compound; space group; case; method; density of states within about 0.2 eV of the Fermi level [states/eV per atom]; energy relative to the unstrained cell [meV/atom]; uniaxial stress, positive in tension [GPa]
PtNiGe; Pm; uniaxially strained by -2% along [001]; PBEsol; 0.277; 1.786; -1.901